Calculated properties

Formula  System  Theory  Remark  Energy of the heaped or upright form less the flat-lying form [eV]
a 6-atom Pd cluster on monolayer h-BN  unreacted with the surface  HSE06+D3(BJ)//r2SCAN+rVV10  the same calculation in r2SCAN+rVV10 missed its lab check; the flat form may be barely stable, or a saddle  -1.87
supported Fe_6 cluster on a single layer of WSe₂  adsorbed without reacting with the surface  rev-vdW-DF2  the same calculation in r2SCAN+rVV10 missed its lab check; a much lower form may have been missed  -1.52
adsorbed Ru cluster of 2 atoms on alpha-cristobalite SiO₂ (101) having 4.9 Si-CH₃ terminations per nm²  adsorbed without reacting with the surface  HSE06+D3(BJ)//r2SCAN+rVV10  the same calculation in r2SCAN+rVV10 missed its lab check; may include a change of the surface itself; rests on an intact structure that is metastable against reacting with the surface; its magnetic state differs between methods; the flat form isn't level  -0.15
5-atom Al cluster on the Al(111) surface  adsorbed without reacting with the surface  DFT-PBEsol  the same calculation in r2SCAN+rVV10 missed its lab check  0.44
Au_2/NH-TiN(111) (full NH layer on the next N sites)  adsorbed without reacting with the surface  DFT-PBEsol  the same calculation in r2SCAN+rVV10 missed its lab check; an idealized termination  -0.44
supported Mn_3 cluster on a single layer of MoS₂  adsorbed without reacting with the surface  rev-vdW-DF2  the same calculation in r2SCAN+rVV10 missed its lab check; rests on an intact structure that is metastable against reacting with the surface; its magnetic state differs between methods  0.20
adsorbed gold cluster of 4 atoms on clean α-Al₂O₃(0001)  adsorbed without reacting with the surface  r2SCAN+rVV10  this method missed its lab check; the flat form isn't level  0.19
Cu3 on θ-TaN(0001) terminated by a full NH layer in place of the next N  adsorbed without reacting with the surface  DFT-PBEsol  the same calculation in r2SCAN+rVV10 missed its lab check; a lower flat form between the capping groups may have been missed; an idealized termination  -2.17
3-atom rhodium nucleus on the clean monoclinic HfO₂(-111) surface  adsorbed without reacting with the surface  rev-vdW-DF2  the same calculation in r2SCAN+rVV10 missed its lab check  -0.05
adsorbed Nb cluster of size n = 4 on Cu(111)  adsorbed without reacting with the surface  RPBE  the same calculation in r2SCAN+rVV10 missed its lab check  0.81
cluster of 3 Mo atoms on the bare AlN(10-10) surface  adsorbed without reacting with the surface  r2SCAN+rVV10  this method missed its lab check  1.22
cluster of 6 Ag atoms on the bare GaN(10-10) surface  adsorbed without reacting with the surface  r2SCAN+rVV10  this method missed its lab check; a larger cell may hold a lower, longer shape  0.04